Computed values

| Compound | Space group | System | Functional | Remark | Result |
|---|---|---|---|---|---|
| rutile germanium dioxide | No. 136 | point defect V_Ge, q = -3, S = 1/2, approximately C1 symmetry | DD-PBE0 on HSE06 geometries | - | combined contribution of all germanium atoms to the net spin magnetisation -0.02 electrons; combined contribution of all oxygen atoms to the net spin magnetisation 1.02 electrons |
| zinc-blende SiGe | - | P_Ge–V_Si complex, ordered alloy, charge state 0, S = 1/2, approximately Cs symmetry | r2SCAN on HSE06 geometries | - | combined contribution of all germanium atoms to the net spin magnetisation 0.68 electrons; combined contribution of all phosphorus atoms to the net spin magnetisation 0.01 electrons; combined contribution of all silicon atoms to the net spin magnetisation 0.31 electrons |
| alpha-quartz silica | No. 154 | Ge_Si–P_Si complex, q = 0, S = 1/2, approximately C1 symmetry | DD-PBE0 on HSE06 geometries | this charge is never the stable one | combined contribution of all germanium atoms to the net spin magnetisation 0.51 electrons; combined contribution of all oxygen atoms to the net spin magnetisation 0.47 electrons; combined contribution of all phosphorus atoms to the net spin magnetisation 0.01 electrons; combined contribution of all silicon atoms to the net spin magnetisation 0.01 electrons |
| diamond cubic Si | Fd-3m | Ge on Si's site next to interstitial Si, charge +1, spin 1/2, about Cs symmetry | r2SCAN on HSE06 geometries | this charge is never the stable one | combined contribution of all germanium atoms to the net spin magnetisation 0.01 electrons; combined contribution of all silicon atoms to the net spin magnetisation 0.98 electrons |